DFT results

## fluorine-doped cubic SrTiO3 (space group Pm-3m), 4.17% O-site substitution, 2.1×10²¹ cm⁻³, periodic neutral impurities, r2SCAN lattice of the undoped host, spin-orbit coupling neglected
DFT (r2SCAN) results
remark: not checked against measurements; forms that distort the whole host were lower
band velocity relative to the undoped band's (corrected for the array's band folding, at the Fermi surface): 0.90
spectral weight kept by the unfolded band (at the Fermi surface): 97 %
share of the band on F (at the Fermi surface): 0.1 %
share of the band on the replaced atom before doping (at the Fermi surface): 0.1 %

## the reaction Si2H6* → SiH3SiH2* + H* on Co/Si-terminated CoSi(100) precovered with 0.6 iPr-dad per nm², 1.56 nm² cell, iPr-dad: 1,4-diisopropyl-1,4-diazabutadiene
RPBE//rev-vdW-DF2 results
remark: it may split as it lands
activation barrier from the adsorbed reactant: 0.32 eV

## dissociation of adsorbed (CH3)2NNH2 into adsorbed CH3N(CH2)NH2 and H on O-precovered Ru(0001) (9.8 O atoms per nm²), periodic surface cell of 1.02 square nanometres
harmonic transition-state theory on RPBE//rev-vdW-DF2 results
remark: may be too fast, as any rise to the separated fragments isn't counted
log10 of the forward rate constant in s⁻¹ (200 °C): 3.4
log10 of the forward rate constant in s⁻¹ (300 °C): 5.2
log10 of the forward rate constant in s⁻¹ (400 °C): 6.5

## amorphous InZnO_x (In/Zn = 1/2), Zn atom (bonded to 4 O at 1.96 to 2.08 Å), pristine, quenched model 6
HSE06 on r2SCAN geometries results
remark: such values missed their lab check; a learned potential made the glass
quadrupole coupling C_Q of ⁶⁷Zn: -19.3 MHz

## β-Si3N4 (space group P63/m, hexagonal), Hf–Si defect pair (HfSi–SiN), charge -2, spin 1/2, on the N site with 3 Si at a mean 1.74 Å, about C1 symmetry, nucleus: N with 3 Si at 1.70 to 1.83 Å, 2.73 Å from the atom with the most spin
hybrid DFT (HSE06) results
net p spin on the atom (in its PAW sphere): 0.015 electrons

## TaN (space group P-6m2, hexagonal), Pd interstitial migration
optB86b-vdW on r2SCAN geometries results
remark: not checked against measurements
migration barrier (within the (001) plane): 2.21 eV
upper bound on the migration barrier (in all three dimensions): 3.82 eV
solution energy at the highest saddle (against bulk Pd): 13.98 eV
energy of the true interstitial above the lowest form, where it takes a host atom's site: 0.19 eV
migration barrier as a true interstitial, never resting on a host atom's site: 2.74 eV

## Au (space group Fm-3m, cubic), C interstitial migration, C in 3-fold Au coordination at the rate-determining saddle point for three-dimensional diffusion
DFT (r2SCAN) results
remark: rough, from a coarse k-mesh
relaxation volume: 11.4 Å³

## rutile SnO2 (space group P42/mnm), vacancy of Sn, net spin 1 μB at charge -1 and 2 μB at charge -2, in a metastable form at charge -1
r2SCAN + one-dimensional multiphonon theory with HSE06 coupling results
remark: may be a broken-symmetry spin state; one charge is never the lowest (negative U); from an extrapolated curve; other routes probably dominate; such values missed their lab check badly, and real capture can be far faster
direct multiphonon capture cross-section at 300 K (hole capture at charge -2): 2e-16 cm²